When the (110) surface of Ru2FeSn (Fm-3m) (4.3 Å film) is calculated with DFT (PBEsol), the mean nearest-neighbor separation is 2.508 Å, the z_max − z_min of the slab's atomic positions is 2.954 Å and the closest atom–atom distance is 2.430 Å.
When the (0001) surface of WPb2 (P6222) (7.6 Å film) is calculated with DFT (PBE), the mean nearest-neighbor separation is 2.919 Å, the z_max − z_min of the slab's atomic positions is 5.614 Å and the closest atom–atom distance is 2.738 Å.
We ran DFT (PBEsol) on the (11-20) surface of GaAlPSb (P3m1) (4.1 Å film) and found that its mean nearest-neighbor separation is 2.376 Å, its z_max − z_min of the slab's atomic positions is 3.006 Å and its closest atom–atom distance is 2.287 Å.
We ran DFT (PBE) on the InGaN₂ (100) surface (Pmn2₁) (10.2 Å film) and found that its mean nearest-neighbor separation is 1.979 Å, its z_max − z_min of the slab's atomic positions is 8.849 Å and its closest atom–atom distance is 1.855 Å.
When the (001) surface of RhCo (C2/m) (7.9 Å film) is calculated with DFT (PBEsol), the mean nearest-neighbor separation is 2.488 Å, the z_max − z_min of the slab's atomic positions is 6.229 Å and the closest atom–atom distance is 2.449 Å.
When a (110)-oriented film of gallium antimonide (about 11 Å thick, with P for the outermost Sb) is calculated with DFT (PBE), the mean nearest-neighbor separation is 2.533 Å, the out-of-plane distance between the outermost atoms is 8.511 Å and the substituent–host nearest-neighbor distance in the film is 2.384 Å.
We ran DFT (PBEsol) on the PbZnS₂ (010) surface (Cm) (3.7 Å film) and found that its mean nearest-neighbor separation is 2.357 Å, its z_max − z_min of the slab's atomic positions is 1.713 Å and its closest atom–atom distance is 2.251 Å.
When the (11-20) surface of O3-NaCoO2 (R-3m) (5.8 Å film) is calculated with DFT (PBEsol), the mean nearest-neighbor separation is 1.965 Å, the z_max − z_min of the slab's atomic positions is 4.983 Å and the closest atom–atom distance is 1.823 Å.
When the aluminum oxide (112̄0) surface (R3m) (9.0 Å film) is calculated with r2SCAN meta-GGA, the mean nearest-neighbor separation is 1.793 Å, the z_max − z_min of the slab's atomic positions is 8.614 Å and the closest atom–atom distance is 1.695 Å.
When a nanosheet of berndtite (tin(IV) sulfide) (P3̄m1) (4 layers) is calculated with rVV10, the mean nearest-neighbor separation is 2.623 Å, the out-of-plane distance between the outermost atoms is 20.52 Å and the mean interlayer distance is 5.848 Å.
When the 2H-cuprous aluminate (112̄0) surface (5.7 Å film) is calculated with DFT (PBEsol), the mean nearest-neighbor separation is 1.809 Å, the z_max − z_min of the slab's atomic positions is 4.424 Å and the closest atom–atom distance is 1.766 Å.
We ran PBE+D3(BJ) on a nanosheet of HfPt₂S₆ (C2/m) (1 layer) and found that its mean nearest-neighbor separation is 2.416 Å, its out-of-plane distance between the outermost atoms is 2.992 Å, its a-axis length is 3.569 Å and its b is 17.78 Å.
When the WMo (010) surface (Cmmm) (4.4 Å film) is calculated with DFT (PBEsol), the mean nearest-neighbor separation is 2.570 Å, the z_max − z_min of the slab's atomic positions is 2.037 Å and the closest atom–atom distance is 2.568 Å.
When the RuMnO₄ (010) surface (Cmmm) (9.6 Å film) is calculated with DFT (PBE) (remark: doubtful), the mean nearest-neighbor separation is 1.903 Å, the z_max − z_min of the slab's atomic positions is 8.903 Å and the closest atom–atom distance is 1.847 Å.
We ran DFT (PBE) on the ZrTa₂C₃ (010) surface (Immm) (4.6 Å film) and found that its mean nearest-neighbor separation is 2.176 Å, its z_max − z_min of the slab's atomic positions is 2.419 Å and its closest atom–atom distance is 2.129 Å.
We ran r2SCAN meta-GGA on the IrNiGaBi (100) surface (Pmn2₁) (7.8 Å film) and found that its mean nearest-neighbor separation is 2.485 Å, its z_max − z_min of the slab's atomic positions is 7.008 Å and its closest atom–atom distance is 2.401 Å.